DFT results

V6MnGa (Pm-3) | DFT (r2SCAN) | net magnetization 0.0 μ_B/atom
hexagonal perovskite Ba5O15Ta4 | DFT (r2SCAN) | net magnetization 0.0 μ_B/atom
cubic Ga3S4 (P-43m) | r2SCAN+rVV10 | net magnetization 0.0 μ_B/atom
Bi3SbSe6 (P21/m) | r2SCAN+rVV10 | net magnetization 0.0 μ_B/atom
tetragonal BeMgTe2 (I-42d) | r2SCANh | net magnetization 0.0 μ_B/atom
orthorhombic AuBiTl2 (Cmcm) | r2SCAN+rVV10 | net magnetization 0.0 μ_B/atom
K2CdSnO4 (C2) | r2SCAN+rVV10 | net magnetization 0.0 μ_B/atom
rhombohedral Mg2O8Pt3 (R-3m) | DFT (r2SCAN) | net magnetization 0.0 μ_B/atom
monoclinic CoO9Sb2Sr3 (C2/m) | r2SCAN+U+rVV10 | net magnetization 0.0 μ_B/atom
Sc4O (I41/amd) | r2SCAN+rVV10 | net magnetization 0.0 μ_B/atom
tetragonal AlMn6Si (P4/mmm) | DFT (r2SCAN) | net magnetization 0.4 μ_B/atom
cubic GeO8Zr3 (P-43m) | DFT (r2SCAN) | net magnetization 0.0 μ_B/atom
tetragonal Fe2Zn (I4/mmm) | r2SCAN+rVV10 | net magnetization 1.7 μ_B/atom
tetragonal Ba3CrO5 (I4/mcm) | r2SCAN+U | net magnetization 0.0 μ_B/atom
ZnFeRhO4 (Imma) | r2SCAN+U | net magnetization 0.0 μ_B/atom
orthorhombic Cu2GaLa2 (Immm) | DFT (r2SCAN) (remark: the magnetic order is undecided) | net magnetization 0.0 μ_B/atom